Simulation summary

When Sn on Se's site in Sb16Se21S3 (space group P-1) is calculated with r2SCAN+rVV10, against HSE06's band edges, the defect's donor level, below the conduction-band bottom is 0.80 eV, the defect's acceptor level, above the valence-band top is 1.10 eV, the defect's deepest level, from the nearer band edge is 0.68 eV, the peak of the defect's emission is 0.63 eV and the defect's classical barrier to capture is 0.31 eV.
When an Ag-for-In substitution in monoclinic ordered In0.25Al0.75N (space group No. 8) is calculated with r2SCAN, against HSE06's band edges, the defect's donor level, below the conduction-band bottom is 2.74 eV.
When an interstitial Cu atom in moganite (silica) (space group No. 15) is calculated with r2SCAN, against HSE06's band edges, the defect's donor level, below the conduction-band bottom is 1.74 eV, the defect's acceptor level, above the valence-band top is 6.04 eV and the defect's deepest level, from the nearer band edge is 1.74 eV.
When interstitial Li in MgSnAsP (space group I212121) is calculated with a hydrogen-like model (on r2SCAN+rVV10's band mass) (remark: a hydrogen-like estimate), the defect's donor level, below the conduction-band bottom is 0.02 eV and the defect's deepest level, from the nearer band edge is 0.02 eV.
When an interstitial F atom in tetragonal germanium disulfide (space group No. 122) is calculated with r2SCAN, against HSE06's band edges, the defect's donor level, below the conduction-band bottom is 2.24 eV, the defect's acceptor level, above the valence-band top is 1.46 eV and the defect's deepest level, from the nearer band edge is 1.46 eV.
We ran r2SCAN, against HSE06's band edges on a Co-for-Sn substitution in orthorhombic calcium orthostannate (space group No. 55) and found that its defect's donor level, below the conduction-band bottom is 3.12 eV, its defect's acceptor level, above the valence-band top is 2.29 eV and its defect's deepest level, from the nearer band edge is 2.20 eV.
We ran r2SCAN, against HSE06's band edges on Co on In's site in SrIn2O4 (space group Pnma) and found that its defect's donor level, below the conduction-band bottom is 1.78 eV, its depth of Co's deepest level is 1.68 eV and its defect's acceptor level, above the valence-band top is 2.59 eV.
When interstitial N in β-tantalum oxynitride is calculated with r2SCAN, against HSE06's band edges, the defect's donor level, below the conduction-band bottom is 1.32 eV, the defect's acceptor level, above the valence-band top is 1.80 eV and the defect's deepest level, from the nearer band edge is 1.32 eV.
When a Ba-for-La substitution in monoclinic LaP7 (space group No. 14) is calculated with r2SCAN, against HSE06's band edges, the defect's donor level, below the conduction-band bottom is 1.28 eV, the defect's acceptor level, above the valence-band top is 0.16 eV and the defect's deepest level, from the nearer band edge is 0.16 eV.
We ran r2SCAN, against HSE06's band edges on an interstitial Te atom in monoclinic Be2Sn2AsP3 (space group No. 5) and found that its defect's donor level, below the conduction-band bottom is 0.46 eV, its defect's acceptor level, above the valence-band top is 1.28 eV and its defect's deepest level, from the nearer band edge is 0.46 eV.
When a N-for-O substitution in monoclinic GeNb2O6 (space group No. 15) is calculated with r2SCAN, against HSE06's band edges, the defect's donor level, below the conduction-band bottom is 1.70 eV, the defect's acceptor level, above the valence-band top is 1.03 eV, the defect's deepest level, from the nearer band edge is 1.03 eV, the peak of the defect's emission is 0.95 eV and the defect's classical barrier to capture is 0.25 eV.
When a Ru-for-Ni substitution in monoclinic Mg2Ni3O8 (space group No. 12) is calculated with r2SCAN, against HSE06's band edges, the defect's donor level, below the conduction-band bottom is 0.96 eV, the defect's deepest level, from the nearer band edge is 0.96 eV, the peak of the defect's emission is 1.46 eV and the defect's classical barrier to capture is 2.66 eV.
When an interstitial H atom in monoclinic La2O2(O2) (space group No. 12) is calculated with r2SCAN, against HSE06's band edges, the defect's donor level, below the conduction-band bottom is 3.59 eV, the defect's deepest level, from the nearer band edge is 1.69 eV, the defect's acceptor level, above the valence-band top is 1.69 eV and the formation energy of interstitial H⁺ at the valence-band top, from H2 gas is -1.38 eV.
We ran r2SCAN, against HSE06's band edges on Bi on V's site in Ba2V2O7 (space group P-1) and found that its defect's donor level, below the conduction-band bottom is 3.10 eV, its defect's acceptor level, above the valence-band top is 3.05 eV, its defect's deepest level, from the nearer band edge is 2.10 eV, its peak of the defect's emission is 1.88 eV and its defect's classical barrier to capture is 0.75 eV.
When an interstitial Se atom in orthorhombic Bi2MoO6 (space group No. 41) is calculated with r2SCAN, against HSE06's band edges, the defect's donor level, below the conduction-band bottom is 1.18 eV.
We ran a hydrogen-like model (on r2SCAN's band mass) on a Ga-for-Cd substitution in tetragonal Cd3BeS4 (space group No. 121) (remark: a hydrogen-like estimate) and found that its defect's donor level, below the conduction-band bottom is 0.04 eV and its defect's deepest level, from the nearer band edge is 0.04 eV.
We ran r2SCAN, against HSE06's band edges on As on V's site in Bi24V2O41 (space group P222) and found that its defect's donor level, below the conduction-band bottom is 2.25 eV.
We ran r2SCAN, against HSE06's band edges on an interstitial Cl atom in trigonal SrCa2O3 (space group No. 164) and found that its defect's donor level, below the conduction-band bottom is 3.86 eV, its defect's acceptor level, above the valence-band top is 3.89 eV and its defect's deepest level, from the nearer band edge is 1.14 eV.
We ran r2SCAN, against HSE06's band edges on V on Ta's site in LiTa3O8 (space group P21/c) and found that its defect's donor level, below the conduction-band bottom is 4.27 eV, its defect's acceptor level, above the valence-band top is 3.25 eV and its defect's deepest level, from the nearer band edge is 1.95 eV.
We ran r2SCAN, against HSE06's band edges on interstitial Mg in MgBeSn2P4 (space group I-4) and found that its defect's donor level, below the conduction-band bottom is 0.57 eV and its defect's deepest level, from the nearer band edge is 0.57 eV.
When a Co-for-Si substitution in tetragonal MgCdSi2As4 (space group No. 82) is calculated with r2SCAN, against HSE06's band edges, the defect's donor level, below the conduction-band bottom is 1.45 eV, the defect's acceptor level, above the valence-band top is 0.69 eV, the defect's deepest level, from the nearer band edge is 0.92 eV, the peak of the defect's emission is 0.86 eV and the defect's classical barrier to capture is 1.75 eV.
We ran r2SCAN+rVV10, against HSE06's band edges on an interstitial Ni atom in tetragonal Ag2HgSiSe4 (space group No. 121) and found that its defect's donor level, below the conduction-band bottom is 0.35 eV and its defect's deepest level, from the nearer band edge is 0.45 eV.
When an interstitial Co atom in delafossite copper aluminum oxide (space group No. 166) is calculated with r2SCAN, against HSE06's band edges, the defect's donor level, below the conduction-band bottom is 0.79 eV and the defect's deepest level, from the nearer band edge is 0.88 eV.
When an interstitial Co atom in monoclinic BiSb7Te12 (space group No. 12) is calculated with r2SCAN+rVV10, against HSE06's band edges, the defect's donor level, below the conduction-band bottom is 0.18 eV, the defect's acceptor level, above the valence-band top is 0.31 eV and the defect's deepest level, from the nearer band edge is 0.18 eV.